PrPS4 (I41/acd, tetragonal) by DFT-r2SCAN -> electron effective mass 2.20 electron masses
MgMn2(BO3)2 (R3, rhombohedral) by r2SCAN+U -> electron effective mass 0.50 electron masses
BiScTeO6 (P-31c) by DFT-r2SCAN -> electron effective mass 0.57 electron masses
KMgMnCl6 (C2/c, monoclinic) by r2SCAN+U+rVV10 -> electron effective mass 12.00 electron masses
Na2TbWO4(PO4) (Ibca) by DFT-r2SCAN -> electron effective mass 3.40 electron masses
AgMgNiF6 (C2/c, monoclinic) by r2SCAN+U -> electron effective mass 3.00 electron masses
Tl3TaSe4 (I-43m) by r2SCAN+rVV10 -> electron effective mass 0.79 electron masses
C4H7NO4 (C2/c, monoclinic) by r2SCAN+rVV10 -> electron effective mass 3.30 electron masses
YP7 (P21/c, monoclinic) by DFT-r2SCAN -> electron effective mass 0.87 electron masses
Ba2TiMoO6 (I4/mmm, tetragonal) by r2SCAN+U -> electron effective mass 0.60 electron masses
Rb2Mg3GeP4 (C222) by r2SCAN+rVV10 -> electron effective mass 0.50 electron masses
C6H15CdN9O3 (Cc) by r2SCAN+rVV10 -> electron effective mass 12.00 electron masses